First-principles data

compound & space group & system & theory & redshift of the first oxygen K-edge peak from the conduction band onset by the Bethe-Salpeter equation [eV] & linear dichroism in O K-edge XAS [Mb] \\
\hline
triclinic Bi2OI4 & P-1, No. 2 & element: O & BSE on r2SCAN & -1.0 & 3.43 \\
orthorhombic (NO)(BF4) & P212121, No. 19 & element: O & BSE on r2SCAN & 7.5 & 12.86 \\